DFT results

Calculations on Sm2Co(SO4)2(TeO3)2 [P-1] with r2SCAN+U yield a mean force-constant self-term for Sm of 211 N/m, a mean force-constant self-term for Co of 189 N/m, a mean force-constant self-term for Te of 489 N/m, a mean force-constant self-term for S of 1229 N/m and a mean force-constant self-term for O of 300 N/m.

With r2SCAN+U, we obtain for NiSeO2 [P1] (at 600 K) an a-axis phonon thermal conductivity κ_ph of 1.6 W/(m·K), a κ_L,b of 1.4 W/(m·K) and a lattice thermal conductivity κ_l in the c direction of 2.1 W/(m·K).

Calculations on S 2p in Ag6SiO4(SO4) [I41/amd] (reference: 2H-TaS2, in space group 194) with DFT-r2SCAN yield a core-level binding energy referenced to the VBM of 168.06 eV, a core-electron binding energy shift (ΔCEBE) of 7.25 eV, an initial-state contribution to the core-level shift of 5.71 eV and a screening correction to the initial-state core-level shift of 1.54 eV.

With DFT-r2SCAN, we obtain for TbRhO3 [Pnma] an isochoric specific heat capacity (298 K) of 0.312 kJ/(kg K).

With r2SCAN+rVV10, we obtain for YAgTeSe [P21] (at 300 K) a median free path of the heat carriers of 24 nm, a median group velocity of heat-carrying phonons of 1.7 km/s and a τ_median of heat-conducting phonons of 14 ps.

With DFT-r2SCAN, we obtain for RbTlMgF4 [I4mm] (at 300 K) an a-axis phonon thermal conductivity κ_ph of 2.0 W/(m·K), a κ_L,b of 2.0 W/(m·K) and a lattice thermal conductivity κ_l in the c direction of 0.63 W/(m·K).

With DFT-r2SCAN, we obtain for calcium D-gluconate (C12H22CaO14) [C2] a Kurtz–Perry effective second-harmonic generation coefficient d_KP of 0.25 pm/V, a maximum SHG coefficient d for parallel pump and harmonic polarizations of 0.41 pm/V and a Miller's ratio of 0.072 pm/V.

With DFT-r2SCAN, we obtain for Ti3W [Fm-3m] a total DOS at the Fermi energy calculated with SOC of 1.36 per eV per atom and a spin-orbit-corrected cohesive energy E_coh of 5.32 eV per atom.